{"compound": "Fe2PdNi", "space_group": "P4/mmm", "system": "+1.5% biaxial strain in the (001) plane", "method": "MACE-MPA-0 (machine-learned potential)", "elastic strain energy [meV per atom]": 3.332, "mean biaxial stress (tension positive) [GPa]": 2.714}
{"compound": "Ti3InN", "space_group": "Pm-3m", "system": "uniaxial strain ε = +0.75% along [110]", "method": "r²SCAN", "elastic strain energy [meV per atom]": -1.630, "uniaxial stress σ (positive in tension) [GPa]": -0.222}
{"compound": "CdZrCSe", "space_group": "P3m1", "system": "uniaxial strain ε = +2% along [0001]", "method": "PBE", "elastic strain energy [meV per atom]": 0.848, "uniaxial stress σ (positive in tension) [GPa]": 0.717}
{"compound": "Co3Cu4", "space_group": "R-3m", "system": "+2% biaxial strain in the (0001) plane", "method": "MEAM (force field)", "elastic strain energy [meV per atom]": 7.747, "mean biaxial stress (tension positive) [GPa]": 5.094}
{"compound": "ordered PbGe0.5Si0.5O4", "space_group": "Cmm2", "system": "+1.5% biaxial strain parallel to (010), zero out-of-plane strain", "method": "PET-MAD-S 1.6 (machine-learned potential)", "elastic strain energy [meV per atom]": 7.951, "mean biaxial stress (tension positive) [GPa]": 7.420}
{"compound": "beta-Sn3N4", "space_group": "P63/m", "system": "+2% biaxial strain in the (0001) plane", "method": "PBEsol+D3", "elastic strain energy [meV per atom]": 8.545, "mean biaxial stress (tension positive) [GPa]": 3.944}
{"compound": "SnGeSi", "space_group": "Imm2", "system": "uniaxial strain ε = +2% along [100]", "method": "r²SCAN", "elastic strain energy [meV per atom]": 3.295, "uniaxial stress σ (positive in tension) [GPa]": 2.113}
{"compound": "TiW", "space_group": "Cmmm", "system": "+3.6% uniaxial strain along [001]", "method": "EAM (force field)", "elastic strain energy [meV per atom]": 16.48, "uniaxial stress σ (positive in tension) [GPa]": 8.598}
{"compound": "CuAu-ordered Ga0.5Al0.5N", "system": "-3% uniaxial deformation along [001], cell otherwise fixed", "method": "revPBE+D3(BJ)", "elastic strain energy [meV per atom]": 8.405, "uniaxial stress σ (positive in tension) [GPa]": -8.345}
{"compound": "ordered In0.4Ga0.6N", "space_group": "R3m", "system": "biaxial ε∥ = -2.4%, (0001) plane", "method": "PBEsol", "elastic strain energy [meV per atom]": 16.46, "mean biaxial stress (tension positive) [GPa]": -8.591}
{"compound": "copper indium oxide", "space_group": "P3m1", "system": "-2.25% biaxial strain parallel to (0001), zero out-of-plane strain", "method": "PBE", "remark": "doubtful", "elastic strain energy [meV per atom]": 11.17}
{"compound": "Ba2ZrTiO6", "space_group": "Pmm2", "system": "+3% biaxial strain in the (001) plane", "method": "PBE", "elastic strain energy [meV per atom]": 21.67, "mean biaxial stress (tension positive) [GPa]": 7.904}
{"compound": "TiVCo2Si2", "space_group": "Pmn21", "system": "biaxial ε∥ = +0.75%, (001) plane", "method": "PET-MAD-S 1.6 (machine-learned potential)", "elastic strain energy [meV per atom]": 1.382, "mean biaxial stress (tension positive) [GPa]": 2.402}
{"compound": "ordered LiCl0.5I0.5", "space_group": "R-3m", "system": "biaxial ε∥ = -2.4%, (10-10) plane", "method": "PBE", "elastic strain energy [meV per atom]": 3.184, "mean biaxial stress (tension positive) [GPa]": -0.940}
{"compound": "ZnSiO3", "space_group": "Imm2", "system": "+2% biaxial strain in the (010) plane", "method": "PBEsol", "remark": "doubtful", "elastic strain energy [meV per atom]": 10.62}
{"compound": "MoSSe", "space_group": "P-6m2", "system": "+1% uniaxial deformation along [0001], cell otherwise fixed", "method": "GFN1-xTB (tight binding)", "remark": "doubtful: it relaxed to a cell whose proportions differ from the given one's by over 8%", "elastic strain energy [meV per atom]": 0.467, "uniaxial stress σ (positive in tension) [GPa]": 0.722}
{"compound": "calcite (calcium carbonate)", "system": "under +1.5% shear between [1-100] and [0001]", "method": "r²SCAN", "elastic strain energy [meV per atom]": 0.320, "tangential stress [GPa]": 0.539}
{"compound": "ordered Ge0.375Si0.625", "space_group": "Cm", "system": "+3% uniaxial deformation along [100], cell otherwise fixed", "method": "LDA", "elastic strain energy [meV per atom]": 10.19, "uniaxial stress σ (positive in tension) [GPa]": 5.168}
{"compound": "SmMn2Si2", "space_group": "I4/mmm", "system": "biaxial ε∥ = -2%, (001) plane", "method": "MACE-MPA-0 (machine-learned potential)", "elastic strain energy [meV per atom]": 7.679, "mean biaxial stress (tension positive) [GPa]": -3.896}
{"compound": "chalcopyrite copper gallium ditelluride", "system": "biaxial ε∥ = -0.8%, (001) plane", "method": "PET-OMAD-S (machine-learned potential)", "elastic strain energy [meV per atom]": 0.669, "mean biaxial stress (tension positive) [GPa]": -0.504}
{"compound": "orthorhombic strontium zirconium trioxide", "space_group": "Pnma", "system": "uniaxial strain ε = -2% along [010]", "method": "rigid-ion Morse (force field)", "elastic strain energy [meV per atom]": 5.186, "uniaxial stress σ (positive in tension) [GPa]": -6.056}
{"compound": "CdZn3S3Se", "space_group": "Pm", "system": "+0.5% biaxial strain in the (001) plane", "method": "Stillinger-Weber (force field)", "elastic strain energy [meV per atom]": 0.438, "mean biaxial stress (tension positive) [GPa]": 0.646}
{"compound": "B1 indium mononitride", "system": "biaxial ε∥ = +0.75%, (001) plane", "method": "GFN1-xTB (tight binding)", "elastic strain energy [meV per atom]": 1.828, "mean biaxial stress (tension positive) [GPa]": 2.279}
{"compound": "Cu2Sc2S3Se", "space_group": "C2", "system": "-3% uniaxial strain along [100]", "method": "CHGNet 0.3.0 (machine-learned potential)", "remark": "doubtful: it relaxed to a cell whose proportions differ from the given one's by over 8%", "elastic strain energy [meV per atom]": 0.620, "uniaxial stress σ (positive in tension) [GPa]": -0.423}
{"compound": "silver aluminium oxide", "space_group": "P63/mmc", "system": "+1.5% biaxial strain parallel to (0001), zero out-of-plane strain", "method": "CHGNet 0.3.0 (machine-learned potential)", "elastic strain energy [meV per atom]": 4.364, "mean biaxial stress (tension positive) [GPa]": 4.173}
{"compound": "ordered W0.5Mo0.5S2", "system": "sheet, ε_biax = -0.5% in plane", "method": "SevenNet-l3i5 (machine-learned potential)", "elastic strain energy [meV per atom]": 0.773, "mean in-plane stress (σxx + σyy)/2 (negative in compression) [N/m]": -0.852}
{"compound": "PbSbAsO6", "space_group": "P312", "system": "biaxial ε∥ = +2.4%, (0001) plane", "method": "PBEsol", "elastic strain energy [meV per atom]": 13.83, "mean biaxial stress (tension positive) [GPa]": 6.681}
{"compound": "vacancy-ordered double perovskite cesium chlorostannate", "space_group": "Fm-3m", "system": "biaxial ε∥ = +2%, (001) plane", "method": "PBE", "elastic strain energy [meV per atom]": 0.794, "mean biaxial stress (tension positive) [GPa]": 0.243}
{"compound": "2H-tungsten(IV) selenide", "system": "-3.6% biaxial strain parallel to (0001), zero out-of-plane strain", "method": "GFN1-xTB (tight binding)", "elastic strain energy [meV per atom]": 33.70, "mean biaxial stress (tension positive) [GPa]": -8.609}
{"compound": "Hf4TiCN4", "space_group": "R3m", "system": "biaxial ε∥ = -3%, (10-10) plane", "method": "SevenNet-0 (machine-learned potential)", "elastic strain energy [meV per atom]": 26.00, "mean biaxial stress (tension positive) [GPa]": -12.80}
{"compound": "LiBaBi", "space_group": "P-62m", "system": "uniaxial strain ε = +2% along [0001]", "method": "SevenNet-0 (machine-learned potential)", "elastic strain energy [meV per atom]": 1.561, "uniaxial stress σ (positive in tension) [GPa]": 0.720}
{"compound": "2H-carborundum", "system": "uniaxial strain ε = -1% along [0001]", "method": "PET-OMAD-S (machine-learned potential)", "elastic strain energy [meV per atom]": 1.795, "uniaxial stress σ (positive in tension) [GPa]": -5.621}